crystal, symmetry, functional, bulk elastic modulus [GPa]
Ni2Sn, "Fd-3m, #227", PBEsol, 154